Calculated properties

formula	symmetry	system	method	remark	r2SCAN-calculated ΔΔE_ads(C − O) [eV]
YPt2B	P6222	slab: large	r²SCAN	+4.41 eV and +4.62 eV on other faces	4.68